Calculated properties

In8RuSi7O28 in Cm by B3LYP -> volumetric mass density 5.03 g/cm^3, energy above the convex hull of competing phases 39 meV per atom
CuGa3As2Se2 in P-4m2 by r2SCAN -> volumetric mass density 5.40 g/cm^3, energy above the convex hull of competing phases 9 meV per atom, cohesive energy 3.41 eV/atom
Y4Ni4Ga in C2/m by r2SCAN -> volumetric mass density 6.34 g/cm^3, energy above the convex hull of competing phases 13 meV per atom, cohesive energy 4.68 eV/atom, density of states at the Fermi level 0.72 per eV per atom
Zr6MnZn5 in Immm by r2SCAN -> volumetric mass density 7.15 g/cm^3, energy above the convex hull of competing phases 39 meV per atom, cohesive energy 3.98 eV/atom, density of states at the Fermi level 0.49 per eV per atom
YRh2Si2 in I4/mmm by r2SCAN -> volumetric mass density 7.17 g/cm^3, energy above the convex hull of competing phases -101 meV per atom, cohesive energy 6.06 eV/atom, density of states at the Fermi level 0.44 per eV per atom
Bi7WSb24S48 in Cm by r2SCAN+rVV10 -> volumetric mass density 5.11 g/cm^3, energy above the convex hull of competing phases 58 meV per atom, cohesive energy 3.32 eV/atom
ZnAu2O4 in I41/amd by r2SCAN+U+rVV10 -> volumetric mass density 9.00 g/cm^3, energy above the convex hull of competing phases 112 meV per atom
La2AlGe2 in C2/c by r2SCAN -> volumetric mass density 6.08 g/cm^3, energy above the convex hull of competing phases 58 meV per atom, cohesive energy 4.64 eV/atom, density of states at the Fermi level 0.49 per eV per atom
Hg8Cd3WTe8S4 in Cm by r2SCAN+rVV10 -> volumetric mass density 7.27 g/cm^3, energy above the convex hull of competing phases 222 meV per atom, cohesive energy 2.27 eV/atom, density of states at the Fermi level 0.14 per eV per atom
FeZrCl6 in P-31c by r2SCAN+rVV10 -> volumetric mass density 3.05 g/cm^3, energy above the convex hull of competing phases -10 meV per atom, cohesive energy 4.14 eV/atom
TaRu7 in P-6m2 by PBEsol -> volumetric mass density 13.34 g/cm^3, energy above the convex hull of competing phases 26 meV per atom, density of states at the Fermi level 1.02 per eV per atom
SrPdIn2 in Cmcm by r2SCAN -> volumetric mass density 7.12 g/cm^3, energy above the convex hull of competing phases -27 meV per atom, cohesive energy 3.37 eV/atom, density of states at the Fermi level 0.40 per eV per atom
LaSnO in P4/nmm by r2SCAN -> volumetric mass density 6.46 g/cm^3, energy above the convex hull of competing phases -64 meV per atom, cohesive energy 5.70 eV/atom, density of states at the Fermi level 0.21 per eV per atom
KErTe2 in R-3m by r2SCAN+rVV10 -> volumetric mass density 5.60 g/cm^3, energy above the convex hull of competing phases -156 meV per atom
Zr4PtCu in I422 by r2SCAN -> volumetric mass density 8.79 g/cm^3, energy above the convex hull of competing phases -2 meV per atom, cohesive energy 5.87 eV/atom, density of states at the Fermi level 0.92 per eV per atom
InAsS in P21/m by r2SCAN+rVV10 -> volumetric mass density 5.15 g/cm^3, energy above the convex hull of competing phases 32 meV per atom, cohesive energy 3.41 eV/atom
Ba3As4 in Fdd2 by r2SCAN+rVV10 -> volumetric mass density 5.16 g/cm^3, energy above the convex hull of competing phases -26 meV per atom, cohesive energy 3.91 eV/atom
Ge5TeSe4 in C2/m by r2SCAN+rVV10 -> volumetric mass density 5.89 g/cm^3, energy above the convex hull of competing phases 81 meV per atom, cohesive energy 3.49 eV/atom
Ag2MgGeTe4 in I-4 by r2SCAN -> volumetric mass density 5.35 g/cm^3, energy above the convex hull of competing phases 4 meV per atom, cohesive energy 2.88 eV/atom
Zr6O2N in Pnnm by LDA -> volumetric mass density 7.18 g/cm^3, energy above the convex hull of competing phases 29 meV per atom, density of states at the Fermi level 0.58 per eV per atom
CuCoS4 in P21/c by r2SCAN -> volumetric mass density 4.63 g/cm^3, energy above the convex hull of competing phases 35 meV per atom, cohesive energy 3.72 eV/atom, density of states at the Fermi level 0.33 per eV per atom
LaGaSe2 in Pm by r2SCAN+rVV10 -> volumetric mass density 6.18 g/cm^3, energy above the convex hull of competing phases 29 meV per atom, cohesive energy 4.77 eV/atom
K3SmSb2O6 in P-3m1 by r2SCAN -> volumetric mass density 4.36 g/cm^3, energy above the convex hull of competing phases -46 meV per atom
Rb2CuTaS4 in Fddd by r2SCAN -> volumetric mass density 3.95 g/cm^3, energy above the convex hull of competing phases -13 meV per atom, cohesive energy 4.43 eV/atom